Computed values

Task: estimate the HSE06 result for Pb2Cu2ScCa (P-3m1, No. 164) (+0.5% biaxial strain parallel to (0001)) (remark: doubtful).
Answer: elastic strain energy 0.482 meV per atom

Task: estimate the PET-OMat-S (machine-learned potential) result for strontium thioaluminate (I422, No. 97) (+1.6% biaxial strain parallel to (110)).
Answer: elastic strain energy 3.316 meV per atom and avg. in-plane stress (+ = tension) 1.334 GPa

Q: What does MACE-MPA-0 (machine-learned potential) give for ordered Si0.5Ge0.5O2 (P1, No. 1) (+0.5% biaxial strain parallel to (100))?
A: The elastic strain energy is 0.178 meV per atom and the avg. in-plane stress (+ = tension) is 0.395 GPa.

Task: estimate the vdW-DF3-opt2 result for Zn4MgSSe4 (I-4m2, No. 119) (ε_[001] = +2%, uniaxial).
Answer: elastic strain energy 1.117 meV per atom and stress along the uniaxial loading direction (positive for tension) 0.927 GPa

Task: estimate the r²SCAN result for Al2InAs3 (Imm2, No. 44) (-3.6% biaxial strain in (001), no Poisson relaxation).
Answer: elastic strain energy 34.10 meV per atom and avg. in-plane stress (+ = tension) -6.652 GPa

Task: estimate the SevenNet-0 (machine-learned potential) result for ScAl2N3 (I-4m2) (-1% uniaxial strain along [001]).
Answer: elastic strain energy 0.390 meV per atom and stress along the uniaxial loading direction (positive for tension) -1.034 GPa

Task: estimate the PBEsol result for CsKPdGe2 (P-6m2) (+1% biaxial strain in the (10-10) plane).
Answer: elastic strain energy 2.095 meV per atom and avg. in-plane stress (+ = tension) 0.799 GPa

Q: What does PBEsol give for barium zirconium oxide (I4/mcm, No. 140) (strained +4.5% in shear between [110] and [001])?
A: The elastic strain energy is 7.334 meV per atom and the τ is 3.714 GPa.